Computed values

Q: What does r2SCAN meta-GGA give for Y4AgC2 (Cmcm)?
A: The electric field gradient Vzz at Ag is -4.30 ×10²¹ V/m², the asymmetry parameter η of the Ag EFG tensor is 0.71, the electric field gradient Vzz at C is -0.41 ×10²¹ V/m² and the asymmetry parameter η of the C EFG tensor is 0.46.